Calculated properties

Task: estimate the r2SCAN+rVV10 with PBEsol's Born charges and ε∞ result for perovskite-structured SrTiO3 (monodomain epitaxial (111) film, misfit strain 0%, R3c symmetry, a ≤ b ≤ c in pseudocubic notation, at 0 K and constant strain) (remark: this method missed its lab check; functionals disagree over twofold along one direction; functionals disagree on whether it's polar; the cell is polar, so this may be a frozen ferroelectric's response; its symmetry isn't settled; omits the quantum motion that keeps real SrTiO3 non-polar).
Answer: lower bound on the highest principal static permittivity 460